Computed values

S3 Se1 V2 (Pm) was studied in r2SCAN+rVV10, where its total magnetic moment per atom equals 0.3 μB/atom.

Within r2SCAN, Pd7SnSb2 (palladium tin antimonide) (I4/mmm) is found to have an unscreened plasma energy of the conduction electrons of 4.11 eV, a lowest of the three principal unscreened plasma energies of 3.97 eV, a plasmonic quality factor −ε1/ε2 at 633 nm of 0.47, a solar absorptance of an opaque sample of 35 %, a daylight transmittance of a 10 nm film of 29 % and a hyperbolic window width of 0.00 eV.

Ba4Ru3NbO12 (barium ruthenium niobium oxide) (R-3m) was studied in HSE06, where its computed energy band gap equals 1.3 eV.

Within r2SCAN, Ba2Ag3In4Ge (barium silver indium germanide) (P-4m2) is found to have an optical reflectivity R at 450 nm of 50 %, an optical reflectivity R at 550 nm of 55 %, an optical reflectivity R at 633 nm of 61 % and an optical reflectivity R at 650 nm of 62 %.